DFT results

Q: What does r2SCAN meta-GGA give for interstitial Mo in a-SiCN:H with 39 at.% H (for q = +2, averaged over cells with only the lowest-energy site of each counted) (remark: this method missed its lab check; the glass is a bond-switching model)?
A: The distance from Mo to its nearest atom is 1.85 Å.

Task: estimate the DFT (PBEsol) result for interstitial-O-containing asymmetric Σ27 GB in bcc W, planes (1 -4 1)/(-11 -4 5), misorientation angle 35.4° (position 2 in the MLIP stability order of 88 sites (most stable = 1), coverage of 0.78 solute atoms per nm²) (remark: not checked against measurements; the solute changed the boundary's structure).
Answer: segregation energy from its most stable site in bulk W (negative if bound) -3.21 eV

Task: estimate the ωB97M-V//ωB97X-D3(BJ) result for the gas-phase dissociative ionization e⁻ + HfH(NMe2)2 → Hf(NMe2)2 + H⁺ + 2 e⁻ (remark: not checked against measurements).
Answer: thermochemical threshold energy at 0 K 16.39 eV

Q: What does HSE06-D3//r2SCAN+rVV10 give for SiI4 adsorbed on bare anatase TiO2(101) (coverage 0.86 per nm², reacted: split into SiI3 (on O and Ti) and I (on Ti), 1 I-Si bond opened) (remark: not checked against measurements; other products may be lower)?
A: The reactive adsorption energy from the gas (negative if exothermic) is -2.36 eV.

Task: estimate the optB88-vdW//rev-vdW-DF2 result for Zn(C2H5)* on Ru(0001) (remark: the same calculation in rev-vdW-DF2 missed its lab check).
Answer: formation energy (against Zn(s), CH4(g) and H2(g)) 0.58 eV

Task: estimate the rev-vdW-DF2 on r2SCAN+rVV10 geometries result for the reaction Ta-N + H2O → Ta-OH + H-N of one molecule with one Ta-N bond in glassy Ta3N5 (local geometry of one bond selected for a low transition state: length 2.06 Å, Ta–N–Ta angles involving it 103° and 119°, 6 N nearest neighbours at the attacked Ta, 3 Ta at the leaving N) (remark: the same calculation in r2SCAN+rVV10 missed its lab check on reaction energies; a learned potential made the glass; other bonds change too; the search is unsure in glasses with a metal; the attacked bond doesn't fully break).
Answer: reaction energy (from the free gas and the empty glass, negative if favourable) -0.73 eV

Task: estimate the DFT (PBEsol) result for the band of the rock of SiH2 bonded to I and O (mixed with the twist of SiH2 bonded to I and O; skeletal bend at SiH2 bonded to I and O; one mode per cell) at the reacting site before the step O-SiH2I* + H2O → O-SiH2(OH)* + HI (earlier: SiH2I2 binds at O-H and loses I as HI) on α-cristobalite SiO2(101) with 4.9 single silanols per nm² (1.6 nm² cell) (remark: such values missed their lab check in r2SCAN+rVV10).
Answer: harmonic wavenumber 547 cm-1

Q: What does transition-state theory on HSE06-D3(BJ)//r2SCAN+rVV10 give for the reaction MoF6 → MoF5* + F* (opening one of the surface's Si-N bonds) on a-Si3N4 with 4.3 F/nm² and 4.3 NH/nm² (surface cell area 1.16 nm², p = 10 Pa) (remark: r2SCAN+rVV10 missed its lab check on sticking probabilities; a higher saddle may lie on the way; its edge-sharing tetrahedra may be unusually reactive; no saddle was found; one patch of a glass that a learned potential made; the slab has a lower form)?
A: The log10 of the forward rate per site in s⁻¹, ignoring the reverse reaction (250 °C) is 4.2.

Task: estimate the HSE06 on r2SCAN geometries result for a metal with a share of the trapped electrons at an O vacancy (charge 0) in indium zinc oxide (amorphous, 5 In per 1 Zn) (remark: such values missed their lab check, which had only other elements; a learned potential made the glass; most sites may ionize in a larger cell; some sites aren't minima in HSE06; some sites include a lasting rearrangement of the glass).
Answer: size of the quadrupole coupling C_Q of ¹¹⁵In (mean over the 4 sites where it's bonded to 5 O) 251 MHz

Task: estimate the RPBE//rev-vdW-DF2 result for CNH2(ads) → NH2(ads) + C(ads) on mixed-terminated (Al/Ni) NiAl(110).
Answer: activation barrier from the adsorbed reactant 0.89 eV

Q: What does r2SCAN+rVV10 give for an unsupported 6-cation-layer ZrO2 (001) slab cleaved from the tetragonal P42/nmc phase (NH3 adsorbed on both surfaces at 2 per 26 Å² each, indexed to lattice parameters 3.6, 3.6 and 5.2 Å) (remark: not checked against measurements; it may have no barrier to the lower form; only metastable)?
A: The spacing between cation layers 1 and 2 (counted from the surface, mean of both faces) is 2.742 Å, the spacing between cation layers 2 and 3 (counted from the surface, mean of both faces) is 2.627 Å and the spacing between cation layers 3 and 4 (counted from the surface, mean of both faces) is 2.623 Å.

Q: What does r2SCAN-D4/SMD//B3LYP-D4 give for the aqueous oxidation of the Si-Si bond of SiH2(OH)-SiH2F (a cluster model of silicon) by HO2⁻ (3 further explicit waters, etchant at 1 mol/L, multistep oxidation) (remark: this method missed its lab check)?
A: The Gibbs energy barrier at 25 °C (largest rise from the reactants or any minimum reached first) is 9.4 kJ/mol and the log10 of the Eyring rate per bond in s⁻¹ (25 °C, 1 mol/L of etchant) is 11.1.